Cu3PS4 [Pmn21], -1.5% biaxial strain in the (010) plane by r2SCAN+D3(BJ) -> energy relative to the unstrained cell 3.803 meV/atom, mean in-plane stress, positive in tension -2.438 GPa